1. hexagonal N4 Na1 Si2 Ta1 [P6_3/mmc, No. 194]: DFT (r2SCAN) shear modulus 109 GPa, Young's modulus 267 GPa
2. tetragonal B1 O4 Ta1 [I4_1/amd, No. 141], temperature: 300, grain: 1000: DFT (r2SCAN) lattice thermal conductivity in its best direction at 300 K by the Boltzmann equation in r2SCAN 51.97 W/(m K), mean lattice thermal conductivity with one isotope of each element at 300 K by the Boltzmann equation in r2SCAN 46.24 W/(m K), share of the heat-carrying phonons' scattering that is by four-phonon collisions at 300 K by the Boltzmann equation in r2SCAN 2.3 %, free path beyond which half of the heat is carried at 300 K by the Boltzmann equation in r2SCAN 188.5 nm, lattice thermal conductivity along a at 300 K by the Boltzmann equation in r2SCAN 43.14 W/(m K), lattice thermal conductivity along b at 300 K by the Boltzmann equation in r2SCAN 43.14 W/(m K)
3. tetragonal Ag2 Al1 Ga1 Se4 [I-4, No. 82]: r2SCAN+rVV10 energy of formation -0.61 eV per atom
4. orthorhombic F1 N2 Nb2 O1 [Fmmm, No. 69]: DFT (r2SCAN) least plasma energy over polarisations 0.74 eV, ratio of the second-greatest to the greatest of the three principal plasma energies 0.20, share of sunlight that a flat surface absorbs 70 %, transmittance of daylight through a film 10 nm thick 79 %, plasmonic quality −ε1/ε2 at 633 nm 0.00, reflectance at 633 nm 18 %